Compound	Symmetry	System	Functional	Result	experimental value
Li<sub>2</sub>BC<sub>5</sub>	Cmcm	-	DFT-PBE	net magnetization 0.00 μB/atom	-
NaMgPd3Tl	P-6m2	-	DFT (r2SCAN)	formation enthalpy -0.30 eV per atom	-
WMo2BC	Cmcm	-	DFT (r2SCAN)	volume 11.6 Å³ per atom	-
K5IO6	C2/m	-	DFT (r2SCAN)	ΔE for O<sub>2</sub> release 2.91 eV per molecule; first-stage gravimetric O<sub>2</sub> release capacity 15.3 %	-
Ba2AuBi	Fm-3m	no spin	r²SCAN+rVV10	modulus of rigidity (G) 17 GPa; Young modulus 45 GPa	-
SrV<sub>2</sub>O<sub>6</sub> (strontium metavanadate)	C2/m	spin-paired calculation	r²SCAN+rVV10	modulus of rigidity (G) 29.2 GPa; Young modulus 74.5 GPa	-
Rb2AgMoI6	Fm-3m	-	hybrid DFT (HSE06)	formation enthalpy -0.85 eV per atom	-
Hg<sub>6</sub>K<sub>2</sub>S<sub>7</sub>	P-42<sub>1</sub>m	-	HSEsol	calculated minimum direct energy gap 1.42 eV; density 6.48 g/cm³	band gap 1.51 eV, density 6.43 g/cm³ (X-ray density)
Al<sub>3</sub>Pt<sub>2</sub>K	P-3m1	-	DFT (r2SCAN)	volume 21.2 Å³ per atom	-
Co<sub>2</sub>KSe<sub>2</sub>	I4/mmm	double counting: fixed, kelvin: 600	PBEsol+DMFT at 600 K with a fixed double counting	magnetic-ion character at the poorer band edge in DMFT, set to 0 if gapless or if a wide band determines the gap 0.0 %; DMFT lasting moment m averaged over the Co sites 1.7 μB	-
Ag<sub>6</sub>Si<sub>2</sub>O<sub>7</sub> (silver pyrosilicate)	P2/c	-	DD-r²SCANH with spin-orbit coupling	DD-r²SCANH E<sub>g</sub>(min. direct) − E<sub>g</sub>(fundamental) 0.31 eV	-
La<sub>6</sub>Si<sub>3</sub>Te<sub>14</sub>	P3	-	r²SCAN+rVV10	formation enthalpy -1.24 eV per atom	-
Pb2FeNbO6	Amm2	-	r²SCAN+U	density 8.30 g/cm³; energy above the convex hull of competing phases 18 meV/atom	PbNb0.5Fe0.5O3 (alloy, rhombohedral perovskite, R3m): density 8.47 g/cm³ (ceramic, 298 K, X-ray density, X-ray diffraction)
Mn3GaC	Pm-3m	-	DFT (r2SCAN)	density 6.50 g/cm³; energy above the convex hull of competing phases -10 meV/atom; cohesive energy E<sub>c</sub> 4.19 eV per atom; electronic DOS g(E<sub>F</sub>) 0.46 per eV per atom	-
AcRb<sub>2</sub>Br<sub>5</sub>	Pnma	-	HSEsol	volume 35.6 Å³ per atom	-
Li2TiF6	P42/mnm	-	r²SCAN+U	density 3.07 g/cm³; energy above the convex hull of competing phases -52 meV/atom	-